Calculations on a Zn atom (bonded to 4 O; 3.82 Å from the defect) at an O vacancy holding two H (charge 0; as two H on metals; the missing O was bonded to 1 In, 1 Ga and 2 Zn; nearest metals Ga at 1.9 Å, Zn at 2.2 Å, In at 2.4 Å, Zn at 2.5 Å and Ga at 3.5 Å) in amorphous InGaZnO4 (cooled at 3 K/ps) with HSE06 on r²SCAN geometries (remark: such values missed their lab check; a learned potential made the glass; the sign means little, as η is near 1) yield a ⁶⁷Zn quadrupole coupling C_Q (eQV_zz/h) of 32.3 MHz.